Calculations on a (110)-oriented tetragonal MgScZr₂ surface (P4mm) (6.7 Å thick film) with DFT (PBEsol) yield a surface energy per unit area of 1.4 J/m².

With PET-OMat-S (machine-learned potential), we obtain for the (010) surface of Y3Ag2Si4 (C2/m) (8.4 Å film) a surface energy per unit area of 1.1 J/m².

Calculations on the As_N defect in tetragonal Sr₂RhAuN (P4/mmm) (1 in every 6 substituted) with v2-sregTM yield a density of states within about 0.4 eV of the Fermi energy of 0.401 states/eV per atom.

Calculations on Fe substituting for Rh (next to 7 Mg, 6 Rh and 1 V) in Mg3VRh4 (R-3m) (1 in 16) with DFT (r2SCAN) yield a substitution energy E_sub of 2.4 eV.

With hybrid DFT (HSE06), we obtain for the Ru_Si defect in β-Sr₂SiO₄ (1 in every 4 substituted) (remark: doubtful) a calculated largest spacing between adjacent energy levels near the Fermi level of 2.692 eV.

With WC, we obtain for a (110)-oriented orthorhombic TiVO₄ surface (C222₁) (4.6 Å thick film) a maximum site-projected spin moment of 0.909 μB.

Calculations on a (010)-oriented monoclinic CoCu₅Al₄ surface (C2/m) (7.9 Å thick film) with BEEF-vdW yield a magnetic moment per atom of 0.1 μB per atom.

Calculations on the (11-20) surface of SrCoNi2 (R-3m) (6.0 Å film) with DFT (r2SCAN) yield a density of states within about 0.2 eV of the Fermi energy of 0.866 states/eV per atom, a spin polarisation in the vicinity of the Fermi level of -51.93 % and a maximum site-projected spin moment of 2.058 μB.

With optPBE-vdW, we obtain for the Zrᵢ[0] defect in hexagonal MgZr₃C₂ (P6₃/mmc) (relative to the pure elements, supercell of 36 atoms) (remark: doubtful: it includes the strain energy of another functional's geometry) a defect formation energy of 0.7 eV.

With r²SCAN+rVV10, we obtain for tetragonal CrGa₃ (P4₂/mnm) a calculated largest spacing between adjacent energy levels near the Fermi level of 0.223 eV and a calculated HOMO-LUMO gap of 0.223 eV.

Calculations on monoclinic In₂MnHf₂S₆ (C2/m) with SevenNet-l3i5 (machine-learned potential) yield an enthalpy of formation of -1.0 eV atom⁻¹.

With MS1, we obtain for the Zr_Pt defect in 1T-PtSe₂ (1 in every 9 substituted) (remark: doubtful: it includes the strain energy of another functional's geometry) a substitution energy E_sub of -2.4 eV.